DFT results

Li2MgZnN2 [R3m, No. 160] | r²SCAN | average volume per atom: 10 A^3/atom
Ag2In2STe3 [C2, No. 5], 1.5 GPa | sX-LDA | average volume per atom: 30 A^3/atom
BaSr2Mg [Fm-3m, No. 225] | HSE | average volume per atom: 46 A^3/atom
Li9NTe3 [Pm-3m, No. 221] | HSE | average volume per atom: 17 A^3/atom
Ni2AgAu [P2/m, No. 10] | HSE (remark: doubtful: the cell isn't fully relaxed) | average volume per atom: 15 A^3/atom
ZrNbAs [I4/mmm, No. 139], +1.6% (001) biaxial strain | TM | average volume per atom: 19 A^3/atom
Hf2CrIn [P4/mmm, No. 123], +2.4% [100] uniaxial strain | rev-vdW-DF2 | average volume per atom: 19 A^3/atom
SrAlO3 [Pm-3m, No. 221] | LDA | average volume per atom: 11 A^3/atom
V4W [R-3m, No. 166] | vdW-DF-cx | average volume per atom: 14 A^3/atom
TiNbCuAl3 [R3m, No. 160] | PET-OMAD-S (machine-learned potential) | average volume per atom: 15 A^3/atom
Ta2Nb2CN [P3m1], -1% biaxial strain in the (11-20) plane | PET-OMat-S (machine-learned potential) | average volume per atom: 14 A^3/atom
Tl2PbBr2I2 [C2/m, No. 12] | r2SCANh | average volume per atom: 39 A^3/atom